{"formula": "Ge19S59Te22 glass", "xc": "r²SCAN+rVV10", "remark": "a learned potential made the glass", "density [g/cm^3]": 3.432, "Young's modulus [GPa]": 15.951, "mean number of nearest neighbours": 2.423, "average bond length d_avg [angstrom]": 2.320, "E_form [eV per atom]": -0.115}